With r2SCAN, we obtain for a (111)-oriented YbPb₃ surface (space group Pm-3m) (8.3 Å thick) a surface energy of 0.52 J/m2.